Simulation summary

DFT-PBEsol gives a (110) film of Al2Se3 (thickness ~7 Å, S replacing the outermost Se atoms) a computed band gap of 2.45 eV.

DFT-r2SCAN predicts that the (010) surface of ordered Hg0.5Zn0.5S [Cm] (slab thickness = 5.9 Å) has a computed band gap of 1.80 eV.

DFT-r2SCAN predicts that CdSe [C2] has a computed band gap of 0.56 eV. Experimentally, CdSe (phase not stated) has a band gap of 1.8 eV (bulk value).

DFT-r2SCAN predicts that a (010) film of La6AgIn5 (thickness ≈ 8 Å, indexed as {110} in the underlying cubic cell, Ga substituted for the outermost In) has a computed band gap of 0.00 eV.

vdW-DF-cx predicts that the (010) surface of RuCoNi [Pmm2] (8.9 Å film) has a computed band gap of 0.00 eV.

rev-vdW-DF2 predicts that LuSb5TeO12 [P1] has a computed band gap of 1.99 eV.

rev-vdW-DF2 predicts that TiRuRhZn [P4mm] has a computed band gap of 0.00 eV.

DFT-HSE06 predicts that the (100) surface of Sn2Si3C2Ge3 [I-4m2] (slab thickness = 7.5 Å) has a computed band gap of 0.00 eV.

DFT-PBEsol gives the (110) surface of KAgC2 [P4/mmm] (slab thickness = 6.0 Å) a computed band gap of 2.76 eV.

DFT-HSE06 predicts that Ba2SiO4 [P21/m] has a computed band gap of 6.01 eV.

DFT-HSE06 gives the (010) surface of SrCoTeO5 [C2/c] (slab thickness = 9.4 Å) a computed band gap of 2.59 eV.

DFT-PBEsol gives the (010) surface of YScMn2CSi2 [Cm] (slab thickness = 9.2 Å) a computed band gap of 0.00 eV.

HISS gives IrPd3As8 [R-3] a computed band gap of 0.00 eV.

DFT-HSE06 gives the (001) surface of Mo3Ge2Si4 [I4/mmm] (11.9 Å film) a computed band gap of 0.00 eV.

DFT-r2SCAN predicts that the (110) surface of Ti5Pd [P4/mmm] (slab thickness = 8.2 Å) has a computed band gap of 0.00 eV.

DFT-HSE06 gives the (311) surface of Te [Pm-3m] (slab thickness = 9.5 Å) a computed band gap of 0.00 eV. In the lab, bulk Te (hexagonal, P3121) shows a band gap of 0.34 eV.

r²SCAN+D3(BJ) predicts that Cd2SnS2Se [P3m1] (remark: doubtful: the gap is so narrow that the bands may be crossed or inverted) has a computed band gap of 0.06 eV.

DFT-HSE06 predicts that In2Ga2AlAs5 [I-4m2] has a computed band gap of 1.05 eV.

DFT-HSE06 predicts that PtPd2Ag6 [C2/m] has a computed band gap of 0.00 eV.

r²SCAN+rVV10 gives the (001) surface of Sr2TcO4 [I4/mmm] (slab thickness = 19.2 Å) a computed band gap of 0.00 eV.

HISS+SOC predicts that the (111) surface of Cs2GeBr6 [Fm-3m] (12.3 Å film) has a computed band gap of 2.66 eV.

LAK gives the (010) surface of Li2TaO3 [C2/m] (slab thickness = 4.4 Å) a computed band gap of 2.12 eV.

DFT-r2SCAN gives CsRh2As2 [I4/mmm] a computed band gap of 0.00 eV.

rev-vdW-DF2 predicts that a (11-20) film of LaAuAs (~9 Å thick, indexed on the ordered crystal's axes) has a computed band gap of 0.00 eV.

DFT-HSE06 predicts that the (110) surface of La2H5 [I41/amd] (slab thickness = 3.9 Å) has a computed band gap of 0.00 eV.

N12 gives a (10-11) film of HfB2 (thickness ~15 Å, Zr replacing the outermost Hf atoms) a computed band gap of 0.00 eV.

DFT-HSE06 gives Mn3Co [Fm-3m] a computed band gap of 0.00 eV.

r²SCAN+rVV10 gives the (100) surface of BeAg2SnSe4 [I-4] (slab thickness = 8.8 Å) a computed band gap of 1.17 eV.

DFT (LDA) predicts that cabriite (Pd2CuSn) has a computed band gap of 0.00 eV.

DFT-HSE06 predicts that the (100) surface of TiTa8 [I4/mmm] (slab thickness = 9.8 Å) has a computed band gap of 0.00 eV.

HSE06+D3 gives Al2Te5 [P-1] a computed band gap of 1.46 eV.

DFT-HSE06 gives LaSi [P21/m] a computed band gap of 0.00 eV. Experimentally, LaSi (Pnma) has a band gap of 0 eV (metallic, no gap).